Computed values

r2SCAN gives a (311)-oriented CoGeTi surface (F-43m) a surface energy γ of 1.84 J m⁻².

PBEsol gives Cu2Ni10Y5 (Imm2) a density of 7.39 g/cm3, an E_hull (compound itself excluded from the hull) of 34 meV/atom and a density of states at the Fermi energy of 0.45 per eV per atom.

HSE06 (on a learned potential's structures, which DFT didn't relax again where its forces were small, with any size correction from that potential's own relaxations, and in HSE06's lattice) gives La2NiO4 (P42/ncm) an Em (Cu_i, lowest-barrier path, HSE06) of 0.61 eV.

r2SCAN gives a (103)-oriented C2WY surface (Pnma) a surface energy γ of 1.98 J m⁻².